Calculated properties

Fe2VO5 (space group C2/c), transition: Néel by r²SCAN disordered spins -> mean-field Néel temperature from disordered spins 581 K